r2SCAN meta-GGA run on Ta4Rh3 [P6/mmm] finished: lattice parameter a = 5.137 angstrom, c-axis lattice parameter = 4.948 angstrom